{"formula": "Mg2ZrTiNi4Bi4", "sg": "I-4", "xc": "r2SCAN meta-GGA", "V/N [Å³ per atom]": 20}
{"formula": "GaAl4As5", "sg": "I-4m2", "case": "+2% [110] uniaxial strain", "xc": "B3PW91", "calculated Eg^dir [eV]": 2.428}